Calculated properties

At the HSE06 hybrid DFT level, monoclinic Cu2SiS3 (under +1.8% shear between [100] and [010]) shows an electron effective mass of 0.28 m0. According to GLLB-SC, rutile SnO2 in P42/mnm (-2.25% biaxial strain in the (100) plane, other dimensions held) has an electron effective mass of 0.28 m0. Experiment gives unstrained SnO2 (rutile, P42/mnm) an electron mass of 0.24 m_e. At the r2SCAN meta-GGA level, LT-PtTiGe (+2.4% biaxial strain parallel to (110)) (remark: doubtful) shows an electron effective mass of 0.55 m0. According to optB86b-vdW, MgPbS2 in P3m1, no. 156 (under an applied pressure of 4 GPa) has an electron effective mass of 0.49 m0. At the DFT (PBEsol) level, Li2SiWO6 in R-3 (R-3 order with 100% unlike pairs) shows an electron effective mass of 1.16 m0. According to r2SCAN+D3(BJ), PtSn2HfS8 in P2/m, no. 10 (remark: doubtful) has an electron effective mass of 0.86 m0. According to r2SCAN meta-GGA, Cd5ZnS3Se3 in P3m1 has an electron effective mass of 0.13 m0. At the r2SCAN+D3(BJ) level, C2H4As4 in Cc, no. 9 shows an electron effective mass of 0.67 m0. At the OFR2 level, C7H7ClO4 in P-1, no. 2 (remark: doubtful) shows an electron effective mass of 7.01 m0. At the DFT (PBEsol) level, SnC in R3m, no. 160 shows an electron effective mass of 0.08 m0. According to HSE06+D3, C5FeO5 in C2/c (at 0.5 GPa) has an electron effective mass of 3.68 m0. At the DFT-LDA level, pyrite-type GeN2 ([111] axis strained by -3%, remaining dimensions unchanged) shows an electron effective mass of 0.47 m0. At the DFT (PBEsol) level, RaCaScSbO6 in F-43m (remark: doubtful) shows an electron effective mass of 0.38 m0. According to r2SCAN+D3(BJ), C4H10Se in P21, no. 4 (under an applied pressure of 3 GPa) has an electron effective mass of 0.95 m0. According to r2SCAN+D3(BJ), AlTe in C2/m, no. 12 has an electron effective mass of 0.45 m0. At the r2SCAN meta-GGA level, Al5InN6 in P3m1, no. 156 (-1% biaxial strain parallel to (0001)) shows an electron effective mass of 0.45 m0.